First-principles data

1. orthorhombic Al5Sb3Se3 in Pmm2: r²SCAN+rVV10 bulk elastic modulus 40 GPa
2. orthorhombic CoPTe in Pca2_1: r²SCAN bulk elastic modulus 123 GPa
3. orthorhombic ZrCrCo in Amm2: r²SCAN bulk elastic modulus 110 GPa
4. Rh4B3 in R-3m: r²SCAN bulk elastic modulus 269 GPa
5. rhombohedral Mn2InGaO6 in R3: r²SCAN+U bulk elastic modulus 190 GPa
6. ZrTi2Ni2Pd2As4 in Pm: r²SCAN bulk elastic modulus 141 GPa
7. tetragonal SrCu2BS4 in I-42m: r²SCAN bulk elastic modulus 78 GPa
8. tetragonal La2PdGa10 in I4/mmm: r²SCAN bulk elastic modulus 81 GPa
9. FeNi2InN in P4/mmm: r²SCAN bulk elastic modulus 186 GPa
10. rhombohedral Ca3NiCu2Al6 in R-3m: r²SCAN bulk elastic modulus 79 GPa
11. tetragonal Hf(P2S6)2 in I4_1/a: r²SCAN bulk elastic modulus 28 GPa
12. monoclinic Ca8NiAu2 in C2/m: r²SCAN bulk elastic modulus 28 GPa
13. Ag7AlF12 in P-1: r²SCAN bulk elastic modulus 51 GPa
14. monoclinic TlCrF4 in C2/c: r²SCAN+U bulk elastic modulus 45 GPa
15. BaCaAs2 in P-62m: r²SCAN+rVV10 bulk elastic modulus 44 GPa
16. monoclinic Sr5Sn2 in C2/c: r²SCAN bulk elastic modulus 21 GPa
17. cubic perovskite KTaO3: r²SCAN bulk elastic modulus 209 GPa [lab value: bulk modulus = 235 GPa (cubic perovskite, adiabatic)]
18. orthorhombic Y2InAs in Cmcm: r²SCAN+rVV10 bulk elastic modulus 71 GPa
19. trigonal LaGaSn in P3m1: r²SCAN bulk elastic modulus 61 GPa
20. orthorhombic RbLiHfS3 in Cmcm: r²SCAN bulk elastic modulus 39 GPa
21. Ag2GaAl in C2/c: r²SCAN bulk elastic modulus 92 GPa
22. monoclinic C4H9B5La2O15 in Cc: r²SCAN+rVV10 bulk elastic modulus 51 GPa
23. hexagonal LuCuSn in P6_3/mmc: r²SCAN bulk elastic modulus 85 GPa
24. monoclinic V2S3 in P2_1/c: r²SCAN bulk elastic modulus 70 GPa